Calculated properties

With r2SCAN meta-GGA, we obtain for CsBrCl2 [P63/mmc] a V/N of 51 A^3/atom.